DFT results

crystal & system & theory & remark & average length of the bonds undergoing the stretching vibration [Å] & longitudinal Cartesian force constant between the bonded atoms [eV/Å²] & participation of the named motion in the band [%] \\
\hline
OH-terminated amorphous SiO2 (4.1 OH nm⁻²) & band of the Si-O stretch of O bonded to Ru and Si (mixed with the Si-O stretch of OH bonded to Si; one mode per cell) at the reacting site before the step O-H* + O-Ru(EtCp)* → (O)2Ru* + EtCpH (earlier: Ru(EtCp)(dmpd) binds at O-H and loses dmpd as Hdmpd; dmpd = 2,4-dimethylpentadienyl), in-plane cell area of 1.5 nm² & r2SCAN+rVV10 & one small patch, and a learned potential made the glass & 1.588 & 31.8 & 64 \\